First-principles data

1. LiPt2Al in Fm-3m: r2SCAN+rVV10 net magnetization 0.00 μ_B/atom
2. Th3Rh2B2C3 in I4/mmm, #139: DFT-r2SCAN net magnetization 0.00 μ_B/atom
3. Th2Rh2Pb in Immm, #71: DFT-r2SCAN net magnetization 0.00 μ_B/atom
4. HfPdGe in Pnma, #62: r2SCAN+rVV10 net magnetization 0.00 μ_B/atom
5. LaIrSn3 in P4/nmm, #129: DFT-r2SCAN net magnetization 0.00 μ_B/atom
6. CaSO4 in I41/a, #88: DFT-r2SCAN net magnetization 0.00 μ_B/atom
7. Ca3AsCl3 in Pm-3m, #221: r2SCAN+rVV10 net magnetization 0.00 μ_B/atom
8. Ti2CuSb3 in P-4m2: DFT-r2SCAN (remark: the magnetic order is undecided) net magnetization 0.08 μ_B/atom
9. RbPaO3 in Pm-3m: DFT-r2SCAN net magnetization 0.00 μ_B/atom
10. KBa4B3N6 in Im-3m, #229: DFT-r2SCAN net magnetization 0.00 μ_B/atom
11. WSiB in Cmcm, #63: DFT-r2SCAN net magnetization 0.00 μ_B/atom
12. RhIr2SnB in P4/mbm, #127: DFT-r2SCAN net magnetization 0.00 μ_B/atom
13. DyCuSi3 in I4mm, #107: DFT-r2SCAN (remark: 4f moments left out) net magnetization 0.00 μ_B/atom
14. Hf2Ga in I4/mcm: r2SCAN+rVV10 net magnetization 0.00 μ_B/atom
15. face-centered cubic Pa: DFT-r2SCAN net magnetization 0.00 μ_B/atom
16. CsCl-type RbH: DFT-r2SCAN net magnetization 0.00 μ_B/atom
17. LiTh4Sb2Te3 in P63/mmc, #194: r2SCAN+rVV10 net magnetization 0.00 μ_B/atom
18. Ni6Ge2Si in P-62m: DFT-r2SCAN net magnetization 0.00 μ_B/atom
19. RaYbSbH in P4/nmm, #129: r2SCAN+rVV10 net magnetization 0.00 μ_B/atom
20. TlAsO2 in Cc, #9: r2SCAN+rVV10 net magnetization 0.00 μ_B/atom
21. RbYNi4As4 in P4/nmm, #129: DFT-r2SCAN net magnetization 0.00 μ_B/atom
22. Ba2Rh9B6 in P6/mmm: DFT-r2SCAN net magnetization 0.00 μ_B/atom
23. PrNiSb in P63/mmc, #194: DFT-r2SCAN (remark: 4f moments left out) net magnetization 0.00 μ_B/atom
24. Ta2Sb in P4/nmm, #129: DFT-r2SCAN net magnetization 0.00 μ_B/atom